Simulation summary

| Crystal | Symmetry | Case | Method | Remark | Result |
|---|---|---|---|---|---|
| glassy InGaZnO₄ | - | In atom (bonded to 5 O at 2.03 to 2.24 Å), defect-free, melt-quenched sample 3 | HSE06 on r2SCAN geometries | such values missed their lab check, which had only other elements; a learned potential made the glass | ¹¹⁵In NQCC (C_Q) -298 MHz |
| amorphous In-Ga oxide (In:Ga = 3:1) | - | O atom (bonded to 2 In and 1 Ga; 3.98 Å from the defect) at an O vacancy holding one H (charge +1; as H on metal; the missing O was bonded to 1 In and 2 Ga; nearest metals Ga at 2.1 Å, In at 2.3 Å, Ga at 2.7 Å, Ga at 3.3 Å and In at 3.5 Å) | LAK on r2SCAN geometries | such values missed their lab check; a learned potential made the glass; the sign means little, as η is near 1 | ¹⁷O QCC (C_Q) -4.17 MHz |
| amorphous In-Ga-Zn-O (In:Ga:Zn = 5:1:6) | - | Zn atom (bonded to 4 O; 3.70 Å from the defect) at an O vacancy holding one H (charge +1; as H on metal; the missing O was bonded to 4 In; nearest metals In at 1.9 Å, In at 2.3 Å, In at 2.3 Å, In at 2.4 Å and In at 3.8 Å) | HSE06 on r2SCAN geometries | such values missed their lab check; a learned potential made the glass | QCC C_Q for Zn-67 17.0 MHz |
| interstitial H in amorphous In-Ga-Zn oxide (In:Ga:Zn = 3:2:1) | - | mean over sites, Fermi level at the conduction band minimum, against ½H2 | HISS | a learned potential made the glass; not checked against measurements | ΔEf (charge +1) -0.49 eV; DFE in charge state -1 (hydride only in charge state -1) 0.85 eV |
| clean C54-TiSi₂(001) | - | Cl atom (in AlCl3; bonded to Al, and to Ti of the surface; one of 3 alike) of reacted AlCl3 (inserted into a surface bond), at a coverage of 0.64/nm² | r2SCAN on r2SCAN+rVV10 geometries | the thin slab distorts; the surface is metastable, as it has a lower form; other products may be lower | ground-state Bader charge of Cl -0.78 e; Bader charge of Cl with the core hole (hole charge included) -0.09 e; adsorbate's uptake of Bader electrons in response to core ionisation (overstates the charge transfer) 0.47; CLS_max − CLS_min for Cl 2p3/2 over like atoms (initial state) 0.15 eV |
| gaseous tris(dimethylamido)indium (In(NMe2)3) | - | C atom (bonded to 3 H and N; one of 6 alike), isolated molecule | HSE06 ΔSCF on r2SCAN+rVV10 geometries | its lab check passed, but lacked some of these elements | carbon 1s ionisation energy referred to the vacuum level and calibrated against one measured line 290.96 eV; C 1s XPS peak shift in binding energy, referenced to C with 4 bonded H neighbours in CH₄ vapour 0.12 eV |
| loss of one H atom from adsorbed CHOH to the surface, forming COH* and H*, on Si-terminated CoSi₂(111) | - | - | optB88-vdW//rev-vdW-DF2 | the same calculation in rev-vdW-DF2 missed its lab check | forward barrier Ea,fwd, referenced to the adsorbed reactant 1.24 eV |
| SiC | P63mc | basal 30° Shockley partial, 4H polytype, Burgers vector 1/3⟨1-100⟩, line along ⟨11-20⟩, glide plane (0001), core structure: shuffle set, without the glide set's core column, dipole array with cores 17 Å apart | HSE06 on r2SCAN geometries | this method missed its lab check; the cell has little or no gap, so it may not be converged; bands overlap or are partly filled | energy of the highest occupied state above the bulk valence band maximum, taken over both cores, for a bulk band gap of 3.14 eV 1.36 eV; E_LUMO − E_VBM(bulk), lowest over both cores (bulk Eg = 3.14 eV) 1.65 eV |
| gas-phase silylation Si(CH3)3(N(CH3)2) + SiH4 → CH3N(CH3)Si(CH3)2SiH3 + CH4 | - | - | PW6B95-D3(BJ)//ωB97X-D3(BJ) | not checked against measurements | enthalpy of activation at 298 K (singlet pathway, from separated reactants) 289.6 kJ mol⁻¹ |
| splitting of Al(CH₂CHCH₂)Cl* into AlCl* + CH₂CHCH₂* on the mixed aluminum/rhodium-terminated RhAl(110) surface | - | - | r2SCAN+rVV10//rev-vdW-DF2 | the same calculation in rev-vdW-DF2 missed its lab check | forward barrier Ea,fwd, referenced to the adsorbed reactant 0.17 eV |
| adsorbate-free Ir(111) | - | Mo atom (bonded to 5 Cl, and to 3 Ir of the surface) of intact adsorbed MoCl5, at a coverage of 0.98/nm² | r2SCAN ΔSCF on r2SCAN+rVV10 geometries | its lab check passed, but had no case like this; may be in another magnetic state; its calibration, in a metal, may not carry over; less sure for a transition metal in a compound | Mo 3d5/2 core-level binding energy relative to EF (calibrated against one experimental peak) 228.65 eV |
| As-substituted 4H-SiC (P63mc, 2.78% of Si atoms replaced, dopant density 1.3×10²¹ cm⁻³) | - | periodic supercell, dopant charge state q = 0, k site next to 4 C, undoped r2SCAN cell parameters, site point group 3m, SOC not included | TASK on r2SCAN geometries | the same calculation in HSE06 missed its lab check; another form is close in energy, and other methods may prefer it | rigid-band electron optical effective mass of the undoped host at equal carrier density 0.428 mₑ; bare plasma frequency ωp of the pristine host under rigid-band n-type doping to the same carrier density 2.08 eV |
| amorphous In-Ga-Zn-O (In:Ga:Zn = 1:1:2) | - | O atom (bonded to 1 In, 1 Ga and 1 Zn; 2.80 Å from the defect) at an O vacancy (charge 0; the missing O was bonded to 1 Ga and 3 Zn; nearest metals Ga at 1.4 Å, Zn at 1.7 Å, Zn at 2.0 Å, Zn at 2.2 Å and In at 2.9 Å) | HSE06 on r2SCAN geometries | such values missed their lab check; a learned potential made the glass | ¹⁷O QCC (C_Q) 4.93 MHz |
| single Mo adatom on W(110) with Pb in a quarter of its top layer | - | - | transition-state theory on r2SCAN+rVV10 | not checked against measurements; the adatom is metastable, as it's lower once it enters or rearranges the surface; the added element's arrangement is assumed | hop frequency per pathway in the easiest direction at 25 °C 7.3e-18 s⁻¹; hop frequency per pathway in the easiest direction at 100 °C 8e-12 s⁻¹; hop frequency per pathway in the easiest direction at 250 °C 6.1e-05 s⁻¹; hop frequency per pathway in the easiest direction at 400 °C 0.40 s⁻¹ |
| aqueous oxidation of the Si-Si bond of SiH(SiH3)2-SiH3 (a cluster model of silicon) by peracetic acid with HF | - | extra explicit H2O: 3, etchant: 1 M and preassociated, oxidation: single-step | LC-ωPBE-D3(BJ)/SMD//B3LYP-D4 | this method missed its lab check; the change with temperature is unreliable | log10 of the Eyring rate constant per bond (s⁻¹) at 80 °C and 1 M preassociated etchant -8.8 |
| gaseous TeF⁻ | - | singlet, anion of: tellurium monofluoride | ωB97X-D3(BJ) | - | E_ZPE 0.032 eV; harmonic vibrational frequency 511 1/cm |